r2SCAN run on Σ19 (32-50)[0001] symmetric tilt grain boundary in hcp Hf (remark: may depend on the cell's size) finished: nearest-neighbor Hf-Hf distance (shortest) = 2.84 angstrom
r2SCAN run on the Σ3 (112)[1-10] symmetric tilt grain boundary in rock-salt HfN finished: nearest-neighbor Hf-Hf distance (shortest) = 3.09 angstrom, smallest distance between an hafnium atom and any nitrogen atom = 2.12 angstrom, nearest-neighbor N-N distance (shortest) = 3.02 angstrom